Simulation summary

Compound & Case & Functional & Remark & Result \\
\hline
a free-standing (100) film of 6 cation layers cut from polar orthorhombic (Pca21) Hf0.5Zr0.5O2 & polar axis c, Hf and Zr in alternate planes, 1×2 cell, bare, doped with 2 N for O and 1 O vacancy per 51 Å² cell, dopants in the middle layers & r²SCAN+rVV10 & not checked against measurements; the doped film is only metastable & nitrogen incorporation energy with uptake of NH$_{3}$ and release of H$_{2}$O 3.351 eV per N \\
a free-standing (001) film of 6 cation layers cut from polar orthorhombic (Pca21) HfO2 & polar axis c, 1×2 cell, with 2 × (OH⁻ added on the positive face and H⁺ added on the negative face), doped with 1 N for O and 1 F for O per 52 Å² cell, dopants in the outermost cation layer at the polarization's negative face & LDA on r²SCAN+rVV10 geometries & not checked against measurements & solution energy (taking up HF and NH3 and giving off H2O) 0.120 eV per N \\